| Crystal | System | Functional | Remark | Log10 of the uptake rate on oxidised Cu over that on SiOCH (250 °C) | Log10 of the uptake rate on oxidised Cu over that on SiOCH (350 °C) |
|---|---|---|---|---|---|
| Cu with native oxide, represented by Cu$_{2}$O(100) bearing 5.6 bridging OH/nm², compared to SiOCH-like methylated a-SiO$_{2}$ bearing 2.8 Si-CH$_{3}$/nm² and 1.4 OH/nm² | initial uptake of bis(ethylcyclopentadienyl)ruthenium after the inhibitor ethanol (100 Pa; a layer with a one-molecule gap in each cell wherever it stays), p$_{precursor}$ = 10 Pa | transition-state theory on r²SCAN+rVV10 (no better than guessing on published processes) | this method missed its lab check on sticking probabilities; first steps on ideal surfaces, not a film's selectivity; one patch of a glass that a learned potential made; the slab may have a lower form; this approach missed its lab check on selectivity; uptake on SiOCH is rough; uptake on oxidised Cu is rough | 3.8 | 2.5 |